Calculated properties

## RuPtNi2Ge4 (Pm), +1.2% biaxial strain in the (001) plane
r²SCAN results
computed band gap: 0.00 eV

## MoSe2, two-dimensional crystal
PBEsol results
computed band gap: 1.58 eV

## Al2ScN3 (#156), biaxially strained by -1% in the (0001) plane
PBE0 results
computed band gap: 4.95 eV

## Zr2HfSr3O9 (#123), constrained to the Sr3HfTi2O9 lattice
HSE06 results
computed band gap: 5.17 eV